LDA run on bilayer of GaSe-type Ga2SSe (S-Ga-Ga-Se from the bottom) on H-MoTe2 sliding from AbA BaaB to AbA CbbC stacking, stacking listed bottom to top, anions in uppercase, layers strained to a common in-plane lattice constant (remark: not checked against measurements) finished: lattice parameter a = 3.539 Å, shift in the vacuum electrostatic potential step, Δ(V_above − V_below) = 2.1 mV, reversible 2D polarisation P⊥ (half the absolute change in perpendicular dipole moment per unit area) = 0.009 pC/m, sliding barrier (out of AbA BaaB stacking) = 24.91 meV per unit cell, sliding barrier per area (out of AbA BaaB stacking) = 2.296 meV/Å², sliding barrier (out of AbA CbbC stacking) = 8.37 meV per unit cell
LDA run on parallel bilayer of GaSe-type AlSe on PtSe2 sliding from AbC AbbA to AbC BccB stacking, stacking listed bottom to top, anions in uppercase, layers strained to a common in-plane lattice constant (remark: not checked against measurements) finished: lattice parameter a = 3.687 Å, shift in the vacuum electrostatic potential step, Δ(V_above − V_below) = -150.5 mV, reversible 2D polarisation P⊥ (half the absolute change in perpendicular dipole moment per unit area) = 0.666 pC/m, ΔEs per unit cell, starting from AbC AbbA stacking = 18.70 meV per unit cell, area-normalised sliding barrier out of AbC AbbA stacking = 1.589 meV/Å^2, sliding barrier height leaving AbC BccB stacking = 14.90 meV per unit cell
optB86b-vdW run on bilayer of GaSe-type GaInS2 (S-Ga-In-S from the bottom) on ZrS2 sliding from AbC AccA to AbC BaaB stacking, stacking listed bottom to top, anions in uppercase, layers strained to a common in-plane lattice constant (remark: not checked against measurements) finished: lattice parameter a = 3.688 Å, shift in the vacuum electrostatic potential step, Δ(V_above − V_below) = -49.3 mV, reversible 2D polarisation P⊥ (half the absolute change in perpendicular dipole moment per unit area) = 0.218 pC/m, peak shear stress between the layers when sliding away from AbC AccA stacking = 346 MPa
r2SCAN+rVV10 run on bilayer of WSiGeN4 (N-Si-N-W-N-Ge-N from the bottom) on MoSi2N4 sliding from AbBcBbA BcCaCcB to AbBcBbA CaAbAaC stacking, stacking listed bottom to top, anions in uppercase, layers strained to a common in-plane lattice constant (remark: not checked against measurements) finished: lattice parameter a = 2.917 Å, isotropic in-plane strain imposed on the MoSi2N4 layer = 0.9 %, biaxial strain of the WSiGeN4 (N-Si-N-W-N-Ge-N from the bottom) layer = -0.94 %, magnitude of the electrostatic potential drop across a lone WSiGeN4 layer on this lattice = 0.557 V, shift in the vacuum electrostatic potential step, Δ(V_above − V_below) = -291.6 mV, reversible 2D polarisation P⊥ (half the absolute change in perpendicular dipole moment per unit area) = 1.291 pC/m
optB86b-vdW run on bilayer of GaSe-type GaInSe2 (Se-In-Ga-Se from the bottom) on SnSe2 sliding from AbC AccA to AbC BaaB stacking, stacking listed bottom to top, anions in uppercase, layers strained to a common in-plane lattice constant (remark: not checked against measurements) finished: lattice parameter a = 3.862 Å, shift in the vacuum electrostatic potential step, Δ(V_above − V_below) = -72.3 mV, reversible 2D polarisation P⊥ (half the absolute change in perpendicular dipole moment per unit area) = 0.320 pC/m
rev-vdW-DF2 run on sliding parallel WSi2N4 bilayer, from AbBcBbA BcCaCcB to AbBcBbA CaAbAaC stacking, P = 1 GPa along the layer normal, ABC notation starting at the bottom, uppercase for anion sites (remark: not checked against measurements) finished: lattice constant (fixed at the monolayer value) = 2.909 Å, shift in the vacuum electrostatic potential step, Δ(V_above − V_below) = -345.8 mV, reversible 2D polarisation P⊥ (half the absolute change in perpendicular dipole moment per unit area) = 1.531 pC/m, maximum shear stress along the interlayer sliding path = 622 MPa, single-layer 2D elastic constant C11 = 558.6 N/m, single-layer 2D elastic constant C12 = 156.1 N/m
optB86b-vdW run on 4-layer GaS slab stacked AbbA BaaB AccA CaaC from bottom to top, stacking notation starts at the bottom, capitals mark anions (remark: not checked against measurements) finished: lattice constant (fixed at the monolayer value) = 3.592 Å, potential step (top vacuum minus bottom vacuum) = -16.0 mV, P_2D (out of plane, positive upward) = -0.142 pC/m
r2SCAN+rVV10 run on bilayer of GaSe-type Ga2SSe (S-Ga-Ga-Se from the bottom) on GaSe-type Ga2SSe (Se-Ga-Ga-S from the bottom) sliding from AbbA BaaB to AbbA CbbC stacking, stacking notation starts at the bottom, capitals mark anions (remark: not checked against measurements) finished: lattice constant (fixed at the monolayer value) = 3.664 Å, magnitude of the electrostatic potential step across a lone GaSe-type Ga2SSe layer on this lattice = 0.216 V, interlayer binding energy (in AbbA BaaB stacking) = 15.07 meV/Å²
optB86b-vdW run on a bilayer of MoSSe (Se-Mo-S from the bottom) on MoSSe (S-Mo-Se from the bottom) sliding from AbA BcB to AbA CaC stacking, at +2% biaxial strain, sites lettered from the bottom, anions in capitals (remark: not checked against measurements) finished: lattice parameter fixed to that of the isolated monolayer at the same strain = 3.290 Å, shift in the vacuum electrostatic potential step, Δ(V_above − V_below) = 92.0 mV, reversible 2D polarisation P⊥ (half the absolute change in perpendicular dipole moment per unit area) = 0.407 pC/m, single-layer 2D elastic constant C11 = 109.5 N/m, single-layer 2D elastic constant C12 = 25.3 N/m
r2SCAN+rVV10 run on antiparallel bilayer of MoGe2N4 sliding from AbBcBbA BaAcAaB to AbBcBbA CbBaBbC stacking, stacking notation starts at the bottom, capitals mark anions finished: lattice constant (fixed at the monolayer value) = 2.996 Å
PBEsol run on CuInP2S6-type AgGaP2Se6 monolayer, initialized with a polar distortion and relaxed (remark: not checked against measurements; it has no polar well) finished: lattice parameter a = 6.324 Å, thickness t between the top and bottom planes of atoms = 3.42 Å, voltage of the top-side vacuum with respect to the bottom-side vacuum = 0.000 V
LDA run on a bilayer of SnSSe (Se-Sn-S from the bottom) on ZrSe2 sliding from AbC AcB to AbC BaC stacking, sites lettered from the bottom, anions in capitals, strained to a common lattice (remark: not checked against measurements) finished: lattice parameter a = 3.702 Å
rev-vdW-DF2 run on bilayer of GaSe-type Ga2SeTe (Te-Ga-Ga-Se from the bottom) on SnSe2 sliding from AbC AccA to AbC BaaB stacking, stacking listed bottom to top, anions in uppercase, layers strained to a common in-plane lattice constant (remark: not checked against measurements) finished: lattice parameter a = 3.892 Å
r2SCAN+rVV10 run on bilayer of GaSe-type GaInSe2 (Se-In-Ga-Se from the bottom) on ZrSe2 sliding from AbC AbbA to AbC BccB stacking, stacking listed bottom to top, anions in uppercase, layers strained to a common in-plane lattice constant (remark: not checked against measurements) finished: lattice parameter a = 3.832 Å, isotropic in-plane strain imposed on the ZrSe2 layer = 1.07 %, biaxial strain of the GaSe-type GaInSe2 (Se-In-Ga-Se from the bottom) layer = -1.04 %, magnitude of the electrostatic potential step across a lone GaSe-type GaInSe2 layer on this lattice = 0.293 V, shift in the vacuum electrostatic potential step, Δ(V_above − V_below) = -43.8 mV, reversible 2D polarisation P⊥ (half the absolute change in perpendicular dipole moment per unit area) = 0.194 pC/m
LDA run on GaInSeTe2 monolayer of the α-In2Se3 structure type, stacked Te-Ga-Se-In-Te upward from the bottom, relaxed from a polar starting structure with the fourfold-coordinated metal at the bottom and the sixfold-coordinated one on top (remark: not checked against measurements) finished: lattice parameter a = 4.107 Å, thickness t between the top and bottom planes of atoms = 6.65 Å, Δz of the middle anion above the metals' average = 0.362 Å, P_2D (out of plane, positive upward) = -9.43 pC/m, voltage of the top-side vacuum with respect to the bottom-side vacuum = -1.065 V
LDA run on WSe2 multilayer (6 layers, AbA/BcB/AbA/BcB/CaC/BcB stacking, bottom to top), stacking notation starts at the bottom, capitals mark anions (remark: not checked against measurements) finished: lattice constant (fixed at the monolayer value) = 3.252 Å, potential step (top vacuum minus bottom vacuum) = -65.5 mV, P_2D (out of plane, positive upward) = -0.580 pC/m
r2SCAN+rVV10 run on antiparallel bilayer of CdI2-type ZnBr2 on ZrSe2 sliding from AbC AcB to AbC BaC stacking, stacking listed bottom to top, anions in uppercase, layers strained to a common in-plane lattice constant (remark: not checked against measurements) finished: lattice parameter a = 3.764 Å, isotropic in-plane strain imposed on the ZrSe2 layer = -0.73 %, biaxial strain of the CdI2-type ZnBr2 layer = 1.07 %, shift in the vacuum electrostatic potential step, Δ(V_above − V_below) = -60.2 mV, reversible 2D polarisation P⊥ (half the absolute change in perpendicular dipole moment per unit area) = 0.266 pC/m, interlayer binding energy in AbC AcB stacking = 14.63 meV/Å^2
LDA run on SnSSe (Se-Sn-S from the bottom) on SnS2 bilayer sliding from AbC AbC to AbC BcA stacking, stacking listed bottom to top, anions in uppercase, layers strained to a common in-plane lattice constant (remark: not checked against measurements) finished: lattice parameter a = 3.656 Å, shift in the vacuum electrostatic potential step, Δ(V_above − V_below) = -87.8 mV, reversible 2D polarisation P⊥ (half the absolute change in perpendicular dipole moment per unit area) = 0.389 pC/m, barrier to interlayer sliding from the AbC AbC stacking order = 34.40 meV per unit cell, areal energy barrier to sliding, leaving the AbC AbC stacking configuration = 2.971 meV/Å^2, interlayer slip barrier from AbC BcA stacking = 7.34 meV per unit cell
LDA run on bilayer of ZrSSe (S-Zr-Se from the bottom) on GaSe sliding from AbbA BaC to AbbA CbA stacking, stacking listed bottom to top, anions in uppercase, layers strained to a common in-plane lattice constant (remark: not checked against measurements) finished: lattice parameter a = 3.683 Å, shift in the vacuum electrostatic potential step, Δ(V_above − V_below) = 21.0 mV, reversible 2D polarisation P⊥ (half the absolute change in perpendicular dipole moment per unit area) = 0.093 pC/m, sliding barrier out of AbbA CbA stacking = 27.42 meV per unit cell, sliding barrier per area (out of AbbA CbA stacking) = 2.334 meV/Å², energy barrier for sliding out of AbbA BaC stacking = 4.68 meV per unit cell
r²SCAN run on α-In2Se3-type AlGaSe3 monolayer ordered Se-Al-Se-Ga-Se upward, relaxed from a polar starting structure with the fourfold-coordinated metal at the bottom and the sixfold-coordinated one on top (remark: not checked against measurements; another form is lower than the polar one) finished: lattice parameter a = 3.787 Å, thickness t between the top and bottom planes of atoms = 6.25 Å, Δz of the middle anion above the metals' average = 0.335 Å, P_2D (out of plane, positive upward) = -12.43 pC/m, voltage of the top-side vacuum with respect to the bottom-side vacuum = -1.404 V
optB86b-vdW run on antiparallel bilayer of GaSe-type AlSe on SnS2 sliding from AbC AccA to AbC BaaB stacking, stacking listed bottom to top, anions in uppercase, layers strained to a common in-plane lattice constant (remark: not checked against measurements) finished: lattice parameter a = 3.710 Å, shift in the vacuum electrostatic potential step, Δ(V_above − V_below) = -73.2 mV, reversible 2D polarisation P⊥ (half the absolute change in perpendicular dipole moment per unit area) = 0.324 pC/m
PBEsol run on an α-In2Se3-type monolayer of In2SeTe2 (Te-In-Se-In-Te from the bottom), relaxed from a polar start, fourfold metal below and sixfold above (remark: not checked against measurements) finished: lattice parameter a = 4.251 Å, thickness t between the top and bottom planes of atoms = 6.97 Å, Δz of the middle anion above the metals' average = 0.472 Å, P_2D (out of plane, positive upward) = -9.02 pC/m, voltage of the top-side vacuum with respect to the bottom-side vacuum = -1.019 V
LDA run on In2S3 bilayer (α-In2Se3 type) with the upper layer fourfold side up on the lower layer fourfold side down, sliding from AbBcA BaCcB to AbBcA CbAaC, under -2% biaxial strain, stacking listed bottom to top, anions in uppercase (remark: not checked against measurements; a layer's own planes slip at some shifts, so it may keep its form only by symmetry) finished: lattice parameter fixed to that of the isolated monolayer at the same strain = 3.748 Å, shift in the vacuum electrostatic potential step, Δ(V_above − V_below) = -38.0 mV, reversible 2D polarisation P⊥ (half the absolute change in perpendicular dipole moment per unit area) = 0.168 pC/m, maximum shear stress along the interlayer sliding path = 366 MPa
optB86b-vdW run on parallel bilayer of CdI2-type PbCl2 sliding from AbC AbC to AbC BcA stacking, stacking notation starts at the bottom, capitals mark anions (remark: not checked against measurements) finished: lattice constant (fixed at the monolayer value) = 4.286 Å, peak interlayer shear stress (out of AbC BcA stacking) = 413 MPa
r2SCAN+rVV10 run on bilayer of HfSSe (S-Hf-Se from the bottom) sliding from AbC AcB to AbC BaC stacking, stacking notation starts at the bottom, capitals mark anions finished: lattice constant (fixed at the monolayer value) = 3.687 Å
LDA run on parallel bilayer of CdI2-type ZnBr2 on PtSe2 sliding from AbC AbC to AbC BcA stacking, stacking listed bottom to top, anions in uppercase, layers strained to a common in-plane lattice constant (remark: not checked against measurements) finished: lattice parameter a = 3.669 Å, shift in the vacuum electrostatic potential step, Δ(V_above − V_below) = -92.4 mV, reversible 2D polarisation P⊥ (half the absolute change in perpendicular dipole moment per unit area) = 0.409 pC/m, interlayer slip barrier from AbC BcA stacking = 17.22 meV per unit cell, sliding barrier per area (out of AbC BcA stacking) = 1.477 meV/Å², barrier to interlayer sliding from the AbC AbC stacking order = 13.17 meV per unit cell
r2SCAN+rVV10 run on antiparallel bilayer of GaSe-type InS on ZrSe2 sliding from AbC AccA to AbC BaaB stacking, stacking listed bottom to top, anions in uppercase, layers strained to a common in-plane lattice constant (remark: not checked against measurements) finished: lattice parameter a = 3.824 Å, isotropic in-plane strain imposed on the ZrSe2 layer = 0.86 %, biaxial strain of the GaSe-type InS layer = -0.83 %, shift in the vacuum electrostatic potential step, Δ(V_above − V_below) = -36.4 mV, reversible 2D polarisation P⊥ (half the absolute change in perpendicular dipole moment per unit area) = 0.161 pC/m, interlayer binding energy (in AbC AccA stacking) = 16.01 meV/Å²